We ran transition-state theory on r2SCAN+rVV10 on the reaction MoO2Cl2 → MoO2Cl* + Cl* at a full inhibitor layer of butanethiol (bound by BuSH → C4H9S* + ½ H2; 6.1 per nm²), less one molecule per cell, on bare W(110) (1.48 nm² cell, gas at 10 Pa) (remark: not checked against measurements; from a constrained structure, not a true saddle; the adsorbed precursor is ionized, so this holds only at about one per cell; the inhibitors move aside, over an unknown barrier; the reference layer relaxed to a lower form; the top may be a constrained point on the way into the layer; with estimated vibrations) and found that its log10 of the prefactor of the reaction from the adsorbed state in s⁻¹ at 400 °C is 12.2 and its lg(k/s⁻¹) for the reaction starting from the adsorbed state, 400 °C is 10.4.
We ran rev-vdW-DF2//r2SCAN+rVV10 on the reaction C5H7O2* + H2O → Hacac + OH* at a full inhibitor layer of acetylacetone (enol) (bound by Hacac + OH* → C5H7O2* + H2O; 2.5 per nm²) on disordered RuO2 layer on Ru(0001), with 3.8 OH per nm² (a model of ruthenium's native oxide) (in-plane cell area 1.57 nm²) (remark: r2SCAN+rVV10 missed its lab check on layers' densities and losses; a higher saddle may lie on the way; an unconfirmed saddle; its electronic state is in doubt; one patch of a glass that a learned potential made; the saddle covers only an earlier part of the step) and found that its transition-state energy relative to the adsorbed state is 1.12 eV and its transition-state energy referenced to the reactants at infinite separation is 0.14 eV.
We ran rev-vdW-DF2//r2SCAN+rVV10 on the reaction MoOCl4 → MoOCl3* + Cl* on bare TiC(100) (1.21 nm² cell) (remark: r2SCAN+rVV10 missed its lab check on barriers) and found that its transition-state energy relative to the adsorbed state is 0.61 eV and its transition-state energy referenced to the reactants at infinite separation is -2.91 eV.
When MoCl5 adsorbed on a full inhibitor layer of butanethiol (bound by BuSH → C4H9S* + ½ H2; 5.9 per nm²) on clean Cu(100) surface (in-plane cell area 1.01 nm²) is calculated with transition-state theory on rev-vdW-DF2//r2SCAN+rVV10 (remark: not checked against measurements; each molecule is taken to wait as the bound ion; the adsorbed precursor is ionized, so this holds only at about one per cell; with estimated vibrations), the Arrhenius Ea for molecular desorption at 400 °C is 0.98 eV, the decadic logarithm of the molecular desorption rate constant in s⁻¹ at 250 °C is 7.4, the decadic logarithm of the molecular desorption rate constant in s⁻¹ at 400 °C is 9.5 and the decadic logarithm of the molecular desorption rate constant in s⁻¹ at 550 °C is 10.8.
We ran transition-state theory on r2SCAN+rVV10 on the reaction Ru(EtCp)(dmpd) → C14H19Ru* + H* (by C-H scission; Ru(EtCp)(dmpd) = (2,4-dimethylpentadienyl)(ethylcyclopentadienyl)ruthenium) on bare Mo(110) (1.12 nm² cell, gas at 10 Pa) (remark: this method missed its lab check on sticking probabilities; a lower path may exist) and found that its log10 of the rate constant of the reverse reaction in s⁻¹ at 250 °C is 2.2 and its log10 of the reaction probability at 250 °C is 0.0.
We ran transition-state theory on optB88-vdW//r2SCAN+rVV10 on the reaction HfCl4 → HfCl3* + Cl* on β-Mo2N-type W2N(001), tetragonal, bare (1.46 nm² periodic slab, gas held at 10 Pa) (remark: r2SCAN+rVV10 missed its lab check on sticking probabilities; its electronic state is in doubt; the slab has a lower form) and found that its Arrhenius activation energy at 250 °C, relative to the adsorbed state is 0.81 eV, its lg(k/s⁻¹) for the reaction starting from the adsorbed state, 250 °C is 5.4 and its log10 of the site-normalized forward reaction rate in s⁻¹ at 250 °C, treating the reaction as irreversible is 4.1.
We ran HSE06-D3(BJ)//r2SCAN+rVV10 on the reaction Ru(dmbd)(CO)2* + H2 → RuH(CO)2(dmbd·H)* on amorphous MoO3 with 4.1 OH per nm² (a model of molybdenum's native oxide), carrying the product of Ru(dmbd)(CO)3 → Ru(dmbd)(CO)2* + CO (in-plane cell area 1.46 nm²) (remark: not checked against measurements; from a constrained structure, not a true saddle; its electronic state is in doubt; one patch of a glass that a learned potential made; the precursor's own reaction is doubtful) and found that its transition-state energy relative to the adsorbed state is 0.77 eV and its transition-state energy referenced to the reactants at infinite separation is 0.53 eV.
When the reaction Ru(chd)(CO)2* + H2 → Ru(chd)(CO)2(H2) (which leaves the surface) on Ru(chd)(CO)2*-decorated amorphous Ta2O5 (4.7 OH per nm²), made by Ru(chd)(CO)3 → Ru(chd)(CO)2* + CO (1.27 nm² periodic slab, gas held at 10 Pa) is calculated with transition-state theory on ωB97M-V//r2SCAN+rVV10 (remark: not checked against measurements; one patch of a glass that a learned potential made; the precursor's own reaction is doubtful; the saddle may be that of another motion; the slab has a lower form), the Arrhenius activation energy at 250 °C, relative to the adsorbed state is 0.61 eV, the lg(k/s⁻¹) for the reaction starting from the adsorbed state, 250 °C is 6.4, the log10 of the rate constant of the reverse reaction in s⁻¹ at 250 °C is 6.8 and the log10 of the reaction probability at 250 °C is -6.1.